(101)-oriented α-cristobalite SiO2 with a single-silanol surface concentration of 4.9 × 10¹⁴ cm⁻², N atom (in C4H11NSi; bonded to 2 C and Si; accepting an H bond from O) of the adsorbed product of the step O-SiMe2(NMe2)* + H → O-SiMe2(NMeCH2)* + H2 (earlier: SiMe2(NMe2)2 binds at O-H and loses NMe2 as HNMe2), θ = 0.61 nm⁻² / PBEsol ΔSCF on r2SCAN+rVV10 geometries (remark: not checked against measurements; the product may have lower forms) / core-level N 1s binding-energy shift (relative to N bonded to 2 C and Si in gaseous SiMe2(NMe2)2): 1.15 eV
AlN (aluminium nitride), N_i-N_i pair, charge 0, atom: N with 2 N at 1.26 to 1.39 Å and 2 Al at 1.81 to 2.28 Å, part of the defect / PBEsol ΔSCF on r2SCAN geometries (remark: such values missed their lab check) / core-level N 1s binding-energy shift (relative to the perfect crystal): 3.61 eV
SiO2 film on Si3N4, N atom (bonded to 1 H at 1.01 Å and 2 Si at 1.71 to 1.75 Å; 5.1 Å from the defect's centre; 2.9 Å into the amorphous Si3N4 from the interface) at an N vacancy (charge -1; 5.8 Å into the amorphous Si3N4 from the interface) in a stack / r2SCAN ΔSCF on HSE06 geometries (remark: atoms' shifts narrowly missed their lab check; one small model of the interface) / core-level N 1s binding-energy shift (relative to the same atom without the defect): -0.17 eV
beta-trisilicon tetranitride (space group P63/m), V_Si-V_N pair, charge -1, on the N site with 3 Si at 1.73 Å and the N site with 3 Si at 1.73 to 1.74 Å, atom: N with 2 Si at 1.63 Å, 1.8 Å from the defect / HSE06 ΔSCF on r2SCAN geometries (remark: such values missed their lab check) / core-level N 1s binding-energy shift (relative to the same site in the perfect crystal): -3.07 eV / core-level N 1s binding-energy shift (relative to the mean over N's sites in the perfect crystal): -2.97 eV
wurtzite GaN (space group P63mc), Ta on Ga's site, charge +2, atom: N with 1 Ta at 1.95 Å and 3 Ga at 2.03 Å, 1.9 Å from the defect / PBEsol ΔSCF on r2SCAN geometries (remark: such values missed their lab check) / core-level N 1s binding-energy shift (relative to the perfect crystal): 1.24 eV
Si (elemental silicon), V_Si-N_Si pair, charge +1, atom: N with 3 Si at 1.84 Å, part of the defect / PBEsol ΔSCF on r2SCAN geometries (remark: such values missed their lab check; one k-point can split like atoms by about 0.3 eV) / core-level N 1s binding-energy shift (relative to N on Si's site at charge -1): 0.75 eV
hydroxylated monoclinic HfO2(-111) surface (2.3 terminal OH/nm², 2.3 bridging OH/nm²), N atom (in C12H30HfN3; bonded to 2 C and Hf, and to Hf of the surface; one of 2 alike) of the adsorbed product of the step O-H* + Hf(NEt2)4 → O-Hf(NEt2)3* + HNEt2, θ = 0.76 nm⁻² / HSE06 ΔSCF on r2SCAN+rVV10 geometries (remark: not checked against measurements; the product may have lower forms) / core-level N 1s binding-energy shift (relative to N bonded to 2 C and Hf in gaseous Hf(NEt2)4): 0.44 eV
1 ML H(fcc)/Ru(0001), N atom (bonded to 3 C; one of 2 alike) of intact adsorbed 1,3-dimethylimidazol-2-ylidene, θ = 0.99 nm⁻² / r2SCAN ΔSCF on r2SCAN+rVV10 geometries (remark: not checked against measurements; at best metastable, as a reacted form is lower; the hole is probably overscreened in this small cell) / core-level N 1s binding-energy shift (relative to N bonded to 3 C in gaseous IMe, after adding the adsorbate-free surface's work function): -0.07 eV / final-state (screening) part of the N 1s shift (relative to N bonded to 3 C in gaseous IMe, after adding the adsorbate-free surface's work function): -2.20 eV